Crystal; Symmetry; Method; Remark; Energy of mixing from TiSi and TiGe in the Cmcm structure [meV/atom]
Ti4Si3Ge; Cm; AM05; doubtful: it includes the strain energy of another functional's geometry; 9.220